Computed values

At the r²SCAN level, Y6ScInN8 [C2/m] shows a conduction-band effective mass of 0.29 mₑ.
According to HSE06, YbCl2 [Pnnm] has a bulk elastic modulus of 24 GPa.
At the WC level, Ta5Ru [C2/m] (remark: doubtful: it includes the strain energy of another functional's geometry) shows a formation enthalpy of -0.20 eV atom⁻¹.
According to r²SCAN, CoAl3 [P63/mmc] (+1.5% [0001] uniaxial strain) has a mean lateral strain ε_lat of -0.152 %.
At the MACE-MPA-0 (machine-learned potential) level, La6C2InSb [Fm-3m] shows a lowest zone-centre optic mode frequency (negative when imaginary) of -90.98 cm^-1.
According to r²SCAN, Ca2Fe2Sn2C [C2/m] (lattice parameters set to Ca2Fe2Ge2C values) has a density of electronic states g(E) within roughly 0.2 eV on either side of the Fermi level of 0.424 states/eV per atom.
According to r²SCAN, CsMnVF6 [P-31c] has a theoretical density of 3.484 g/cc, a nearest-neighbor distance averaged over all atoms of 2.087 Å, a cell length a of 5.517 Å and a lattice constant c of 12.76 Å.
According to LDA, Ta3Nb2CrC6 [P3m1] (-3% uniaxial strain along [1-100]) has a density of electronic states g(E) within roughly 0.4 eV on either side of the Fermi level of 0.414 states/eV per atom, a spin polarization near the Fermi level of 16.70 % and a largest single-site spin moment (m_max) of 1.468 μ_B.
According to r²SCAN, SrCuO2 [Cmmm] has an average volume per atom of 13.3 A^3/atom.
According to MACE-MPA-0 (machine-learned potential), TaSi6CGe6 [R3m] has a formation enthalpy of 0.21 eV atom⁻¹.
At the TASK level, C4H12Br6O4Ta2 [P-1] (at 1.5 GPa) (remark: doubtful) shows a direction-averaged hole mass m_h (harmonic mean) of 3.681 mₑ.
At the HSE06 level, GaInPAs [Pmm2] (at 2 GPa) shows a longest P bond length in the first coordination shell of 2.523 Å and a relative volume change of -2.515 %.
At the GGA-PBEsol level, MnS [P42/mnm] (at 2.5 GPa) shows a net magnetization of 0.00 μB per atom.
At the PBEsol+DMFT level, HfCr2N [Cmmm] shows a max. long-lived d moment (PM state) of 0.547 μ_B, a maximum short-time (τ = 0) d-shell moment of 2.127 μ_B and a quasiparticle mass renormalization of 1.506.
According to HSE06, ZnZrPd2 [P63/mmc] (on the lattice of MgZrPd2) has a density of electronic states g(E) within roughly 0.2 eV on either side of the Fermi level of 0.520 states/eV per atom, a G_Hill of 33.05 GPa, a Young's modulus E in the Hill approximation of 90.60 GPa, an elastic stiffness coefficient c11 of 170.2 GPa, an elastic stiffness coefficient c12 of 87.58 GPa and an elastic stiffness coefficient c13 of 84.50 GPa.
According to AM05, wurtzite-derived Mg2PN3 (+2.4% [010] uniaxial strain) has a calculated minimum direct energy gap of 4.365 eV.